Ru2Ga3 [I4/mmm] by rev-vdW-DF2 → cell volume per atom 14 Å^3/atom
CrCu3 [Fm-3m] by MACE-MPA-0 (machine-learned potential) (remark: not the ground state) → cell volume per atom 13 Å^3/atom